| Crystal | Theory | Remark | Site-to-site jump frequency per path along the easiest direction at 25 °C [s⁻¹] | Site-to-site jump frequency per path along the easiest direction at 100 °C [s⁻¹] | Site-to-site jump frequency per path along the easiest direction at 250 °C [s⁻¹] | Site-to-site jump frequency per path along the easiest direction at 400 °C [s⁻¹] |
|---|---|---|---|---|---|---|
| a single Co adatom on Cu(100) with Ru in a quarter of its top layer | transition-state theory on PBEsol | not checked against measurements; the added element's arrangement is assumed | 1.8e-07 | 0.0015 | 41 | 12000 |